Within GGA-PBE, neutral Se on the S site (Se_S) in a sheet of WSSe (-1% in-plane biaxial strain, 36-atom supercell) is found to have a z_max − z_min of the atomic positions of 3.479 Å, an average nearest-neighbor outward relaxation at the defect site of 0.006 Å and a largest displacement of a host atom of 0.047 Å.
A neutral Nb monovacancy (V_Nb) in trigonal TaNbN (P3m1) (27-atom supercell) was studied in GGA-PBEsol, where its average nearest-neighbor outward relaxation at the defect site equals 0.028 Å and its largest displacement of a host atom equals 0.041 Å.
Within PBE+D3(BJ), hexagonal Li2SO (P63mc) is found to have an average volume per atom of 12 Å³/atom.
Within GGA-PBE, Al substituting for Co in TiNbCo4 (F-43m) (1 in 16) is found to have a density of electronic states g(E) within roughly 0.4 eV on either side of the Fermi level of 1.462 states/eV per atom, a spin polarisation near the Fermi level of -3.20 % and a maximum spin magnetic moment on a single atom of 0.155 μB.
Within r²SCAN, the tetragonal ScAu2 (001) surface (I4/mmm) (13.2 Å thick layer) is found to have a vacuum work function of 4.8 eV.
Within GGA-PBEsol, the monoclinic Ti2GeSi3 (100) surface (C2) (4.2 Å thick layer) is found to have a density of electronic states g(E) within roughly 0.2 eV on either side of the Fermi level of 0.646 states/eV per atom.
the orthorhombic TaW6 (010) surface (Fmmm) (9.0 Å thick layer) was studied in EAM (force field), where its surface energy per unit area equals 2.5 J m⁻².
Within GGA-PBEsol, a substitutional Sb impurity at the As site (Sb_As) (site 2 of 2) in orthorhombic Al4PAs3 (Amm2) (1/12 substitution) is found to have a unit cell dimension a of 4.002 Å, a b lattice parameter of 8.014 Å, a lattice parameter c of 11.31 Å, an average nearest-neighbor distance at the 4-coordinate dopant site of 2.594 Å and an atomic volume change ΔΩ/Ω0 of 1.530 %.
A neutral C vacancy (next to 4 Ge) in GeSiC2 (P3m1) (32-atom cell, from the pure elements) was studied in BLYP (remark: doubtful: it includes the strain energy of another functional's geometry), where its defect formation energy equals 1.6 eV.
Within GGA-PBE, monoclinic In2GaAlN4 (Pm) is found to have a unit cell dimension a of 5.529 Å, a b lattice parameter of 3.367 Å, a lattice parameter c of 5.833 Å, a crystallographic density Dx of 5.846 g/cm^3, an avg. NN distance rNN of 1.982 Å and a β (conventional cell) of 90.04 deg.
In the lab, Ag (Fm-3m) shows a mean surface energy of 1.14 J/m². Within DFT-LDA, the rhombohedral Ag (10-11) surface (R-3m) (7.4 Å thick layer) (remark: doubtful: it includes the strain energy of another functional's geometry) is found to have a surface energy per unit area of 1.2 J m⁻².
A substitutional Bi impurity at the Pb site (Bi_Pb) in cubic Au2Pb (Fd-3m) (1/8 substitution) was studied in GGA-PBE (remark: doubtful: it includes the strain energy of another functional's geometry), where its ΔE_sub equals -0.1 eV.
A substitutional N impurity at the O site (N_O) (site 3 of 3) in orthorhombic HfSn3O8 (C222) (N doping level: 4.17%) was studied in GGA-PBEsol, where its calculated maximum bandgap in the neighbourhood of the Fermi energy equals 1.069 eV and its calculated energy of the lowest unoccupied state relative to the highest occupied state equals 1.069 eV.
Within revPBE+D3(BJ), a neutral Au monovacancy (V_Au) (4-fold site) in CsAuBr3 perovskite (I4/mmm) (30-atom supercell) is found to have a total spin moment ms of the cell of 1 μB and a maximum spin magnetic moment on a single atom of 0.228 μB.
Within r²SCAN, Fe substituting for Pt in PtCuAl3 (P3m1) (under +2% of biaxial strain in the (0001) plane, 1 in 9) is found to have a density of electronic states g(E) within roughly 0.4 eV on either side of the Fermi level of 0.195 states/eV per atom.
the tetragonal SnSi2 (100) surface (I-4m2) (8.2 Å thick hydrogen-passivated film) was studied in DFT-LDA, where its CBM depth below vacuum equals 3.9 eV.